Cu<sub>4</sub>KTe<sub>4</sub>Se (Immm) by DFT-r2SCAN => lowest optical phonon frequency 28 cm^-1, frequency of the highest optical mode at q = 0 neglecting LO–TO splitting 220 cm^-1, in-phase vibration frequency of K and its periodic replicas 77 cm^-1
Ta2O3(C2O4)2 (Cmmm) by r2SCAN+D4 => lowest optical phonon frequency 35 cm^-1, top of the phonon spectrum at Γ with the LO–TO correction applied 1807 cm^-1, total width Δω of the hyperbolic spectral ranges 769 cm^-1, frequency of the softest polar mode 120 cm^-1
KSm2Sb3Se8 (Pnma) by r2SCAN+rVV10 => lowest optical phonon frequency -21 cm^-1, top of the phonon spectrum at Γ with the LO–TO correction applied 225 cm^-1
potassium sodium chloride (K<sub>10</sub>Na<sub>9</sub>Cl<sub>19</sub>) (C2/m) by r2SCAN+rVV10 => lowest optical phonon frequency 41 cm^-1, top of the phonon spectrum at Γ with the LO–TO correction applied 247 cm^-1, in-phase vibration frequency of Na and its periodic replicas 126 cm^-1
ThC4 (C2/m) by DFT-r2SCAN => lowest optical phonon frequency 66 cm^-1, frequency of the highest optical mode at q = 0 neglecting LO–TO splitting 1581 cm^-1, rms vibrational wavenumber 806 cm^-1
cesium barium iodide (Cs<sub>4</sub>BaI<sub>6</sub>) (Immm) by r2SCAN+rVV10 => lowest optical phonon frequency 30 cm^-1, maximum vibrational wavenumber 103 cm^-1
AgAlI4 (I41/a) by r2SCAN+rVV10 => lowest optical phonon frequency 24 cm^-1, top of the phonon spectrum at Γ with the LO–TO correction applied 366 cm^-1, in-phase vibration frequency of Ag and its periodic replicas 82 cm^-1
lanthanum oxysulfate (C2/c) by r2SCAN+rVV10 => lowest optical phonon frequency 89 cm^-1, top of the phonon spectrum at Γ with the LO–TO correction applied 1207 cm^-1, total width Δω of the hyperbolic spectral ranges 488 cm^-1, frequency of the softest polar mode 89 cm^-1
mercury niobium oxide (HgNbO<sub>3</sub>) (C2/m) by r2SCAN+D4 => lowest optical phonon frequency 45 cm^-1, top of the phonon spectrum at Γ with the LO–TO correction applied 918 cm^-1, total width Δω of the hyperbolic spectral ranges 552 cm^-1, frequency of the softest polar mode 51 cm^-1
aluminum oxychloride (Pmmn) by r2SCAN+D4 => lowest optical phonon frequency 125 cm^-1, top of the phonon spectrum at Γ with the LO–TO correction applied 818 cm^-1, total width Δω of the hyperbolic spectral ranges 462 cm^-1, frequency of the softest polar mode 169 cm^-1
BeN<sub>3</sub>Cl (Pnma) by r2SCAN+rVV10 => lowest optical phonon frequency 52 cm^-1, top of the phonon spectrum at Γ with the LO–TO correction applied 2386 cm^-1, total width Δω of the hyperbolic spectral ranges 427 cm^-1, frequency of the softest polar mode 227 cm^-1
Pb4HgTe5 (P3m1) by r2SCAN+rVV10 => lowest optical phonon frequency 14 cm^-1, top of the phonon spectrum at Γ with the LO–TO correction applied 159 cm^-1
gamma-titanium monohydride (P4<sub>2</sub>/mmc) by DFT-r2SCAN => lowest optical phonon frequency 206 cm^-1, frequency of the highest optical mode at q = 0 neglecting LO–TO splitting 1446 cm^-1, hydrogen vibration frequency with the remaining atoms frozen 1336 cm^-1
ruthenium palladium phosphide (RuPdP<sub>4</sub>) (P2<sub>1</sub>) by r2SCAN+rVV10 => lowest optical phonon frequency 136 cm^-1, top of the phonon spectrum at Γ with the LO–TO correction applied 491 cm^-1
ScI<sub>3</sub>Cl<sub>2</sub> (C2/m) by r2SCAN+rVV10 => lowest optical phonon frequency -15 cm^-1, top of the phonon spectrum at Γ with the LO–TO correction applied 347 cm^-1
indium(I) iodide (Cmcm) by r2SCAN+rVV10 => lowest optical phonon frequency 20 cm^-1, top of the phonon spectrum at Γ with the LO–TO correction applied 110 cm^-1
lead scandium selenide (PbSc<sub>2</sub>Se<sub>4</sub>) (Pnma) by r2SCAN+rVV10 => lowest optical phonon frequency 26 cm^-1, top of the phonon spectrum at Γ with the LO–TO correction applied 298 cm^-1
Ba2NCl (R-3m) by r2SCAN+rVV10 => lowest optical phonon frequency 68 cm^-1, top of the phonon spectrum at Γ with the LO–TO correction applied 421 cm^-1, total width Δω of the hyperbolic spectral ranges 243 cm^-1
antifluorite sodium oxide by r2SCAN+rVV10 => lowest optical phonon frequency 248 cm^-1, top of the phonon spectrum at Γ with the LO–TO correction applied 455 cm^-1, in-phase vibration frequency of Na and its periodic replicas 219 cm^-1
perovskite potassium zinc fluoride by r2SCAN+rVV10 => lowest optical phonon frequency 137 cm^-1, top of the phonon spectrum at Γ with the LO–TO correction applied 512 cm^-1, in-phase vibration frequency of K and its periodic replicas 135 cm^-1
lead cadmium sulfide (PbCdS<sub>2</sub>) (R-3m) by DFT-r2SCAN => lowest optical phonon frequency 61 cm^-1, frequency of the softest polar mode 61 cm^-1, negative-permittivity bandwidth in the 30–330 cm⁻¹ range 126 cm^-1
rock-salt copper(I) bromide by r2SCAN+rVV10 => lowest optical phonon frequency 52 cm^-1, top of the phonon spectrum at Γ with the LO–TO correction applied 121 cm^-1, in-phase vibration frequency of Cu and its periodic replicas 61 cm^-1
sodium niobate (R3m) by r2SCAN+rVV10 => lowest optical phonon frequency 92 cm^-1, top of the phonon spectrum at Γ with the LO–TO correction applied 891 cm^-1, sodium vibration frequency with the remaining atoms frozen 134 cm^-1
InBO2 (P21) by r2SCAN+rVV10 => lowest optical phonon frequency 63 cm^-1, top of the phonon spectrum at Γ with the LO–TO correction applied 1460 cm^-1, total width Δω of the hyperbolic spectral ranges 407 cm^-1
hafnium chloride (Hf<sub>3</sub>Cl<sub>10</sub>) (P-1) by r2SCAN+rVV10 => lowest optical phonon frequency 49 cm^-1, top of the phonon spectrum at Γ with the LO–TO correction applied 375 cm^-1
KNbB2O6 (Cm) by r2SCAN+rVV10 => lowest optical phonon frequency 40 cm^-1, top of the phonon spectrum at Γ with the LO–TO correction applied 1509 cm^-1, total width Δω of the hyperbolic spectral ranges 796 cm^-1
PdGeS3 (C2/m) by r2SCAN+rVV10 => lowest optical phonon frequency 51 cm^-1, top of the phonon spectrum at Γ with the LO–TO correction applied 429 cm^-1
LaAgOS (P4/nmm) by r2SCAN+rVV10 => lowest optical phonon frequency 40 cm^-1, top of the phonon spectrum at Γ with the LO–TO correction applied 544 cm^-1, total width Δω of the hyperbolic spectral ranges 314 cm^-1
B2 NaCl (Pm-3m) by r2SCAN+rVV10 => lowest optical phonon frequency 109 cm^-1, top of the phonon spectrum at Γ with the LO–TO correction applied 239 cm^-1, in-phase vibration frequency of Na and its periodic replicas 128 cm^-1
lithium tetrafluoroaluminate (Cmmm) by r2SCAN+rVV10 => lowest optical phonon frequency 81 cm^-1, top of the phonon spectrum at Γ with the LO–TO correction applied 841 cm^-1, total width Δω of the hyperbolic spectral ranges 540 cm^-1
Be2(BO3)(ClO2) (C2) by r2SCAN+rVV10 => lowest optical phonon frequency 114 cm^-1, top of the phonon spectrum at Γ with the LO–TO correction applied 1409 cm^-1, total width Δω of the hyperbolic spectral ranges 283 cm^-1, frequency of the softest polar mode 652 cm^-1
ScS<sub>2</sub>CN (P2<sub>1</sub>/m) by r2SCAN+rVV10 => lowest optical phonon frequency -15 cm^-1, top of the phonon spectrum at Γ with the LO–TO correction applied 2021 cm^-1